Li$_2$CdSiO$_4$ in No. 31 by a calculation of effective masses (r²SCAN on HSE06's structure, without spin-orbit coupling) → separation ΔE between the top valence band and the next lower band at the hole band edge 0.00 eV
Ca4Sb2Te in I-42d by an optimally tuned hybrid with spin-orbit coupling → theoretical E$_g$ 1.92 eV